DFT results

- vacuum-separated Hf₀.₅Zr₀.₅O₂ (001) slab containing 2 cation layers and constructed from the monoclinic structure (space group P21/c), Hf and Zr in alternate planes, with 2 H2O taken up on each face per 27 Å² cell: r²SCAN+rVV10 (remark: not checked against measurements; sensitive to the arrangement of H) effective coordination number in cation layer 1 (counted from the face with the higher vacuum level) 6.6, effective coordination number in cation layer 2 (counted from the face with the higher vacuum level) 6.4
- C11b-MoSi₂(110)/B1-TaN(111) (7 atomic planes, N-terminated)/C11b-MoSi₂(110) stack, listed from the bottom up, matched at 3:7:3 surface cells, strained by up to 3.3%, each crystal's close-packed rows turned from the last one's by 19° then 19°: PBEsol + Landauer transport (remark: the same calculation in r2SCAN missed its lab check on sharp joins of pure metals; an idealized interface; sensitive to the cell, as the crystal has few channels) specific resistance 40.4 fΩ m², mean electron reflection probability 83.3 %, Landauer conductance per area 0.02062 ×10¹⁵ S/m²